At the HSE06 on r2SCAN geometries level, an O atom (bonded to 2 In, 1 Ga and 1 Zn at 1.81 to 2.30 Å) in a-InGaZnO₄ (defect-free quenched configuration #8) (remark: such values missed their lab check; a learned potential made the glass; the sign means little, as η is near 1) shows a quadrupole coupling C_Q of ¹⁷O of -3.27 MHz.